Calculated properties

r²SCAN+rVV10 gives Br6Cr3ITe [P3m1] a magnetic moment of 0.8 Bohr magnetons per atom.
r²SCAN+rVV10 gives AgTeTl [P2_1/m] a magnetic moment of 0.0 Bohr magnetons per atom.
r2SCAN predicts that lime (CaO) has a magnetic moment of 0.0 Bohr magnetons per atom.
r2SCAN gives MnS [Pm-3m] a magnetic moment of 0.0 Bohr magnetons per atom.
r²SCAN+U predicts that CoFeK2O4 [P222_1] has a magnetic moment of 0.0 Bohr magnetons per atom.
HSEsol gives KNbS2 [P6_3/mmc] a magnetic moment of 0.0 Bohr magnetons per atom.
r2SCAN gives MnSiY [I4/mmm] a magnetic moment of 0.0 Bohr magnetons per atom.
r2SCAN gives Cs2AlF7 [P4/mmm] a magnetic moment of 0.0 Bohr magnetons per atom.
r²SCAN+rVV10 predicts that ClOY [P2_13] has a magnetic moment of 0.0 Bohr magnetons per atom.
PBE predicts that IrW [P4/mmm] has a magnetic moment of 0.0 Bohr magnetons per atom.
As measured, Fe3Pt (Cu3Au type, Pm-3m) has a saturation moment per atom of 2.24 μB (0 K, ordered state). r2SCAN predicts that Fe3Pt [P4/mbm] has a magnetic moment of 2.3 Bohr magnetons per atom.
r2SCAN predicts that AgF5Ti [Imma] has a magnetic moment of 0.0 Bohr magnetons per atom.
r2SCAN gives BiCl2CuS [Cmc2_1] a magnetic moment of 0.0 Bohr magnetons per atom.
r2SCAN predicts that O3Rb2Ti [Cmce] has a magnetic moment of 0.0 Bohr magnetons per atom.
r2SCAN gives BiSn3Sr3Tl [Pm] a magnetic moment of 0.0 Bohr magnetons per atom.
r²SCAN+U gives F8Fe2Ni [C2/m] a magnetic moment of 0.7 Bohr magnetons per atom.